Simulation summary

LDA predicts that Mn2CoZn (P4mm) (at 5 GPa) has a magnetic moment per atom of 1.48 μB/atom.
r²SCAN predicts that Ni4MnCu3 (Fmm2, no. 42) has a theoretical energy band gap of 0.00 eV.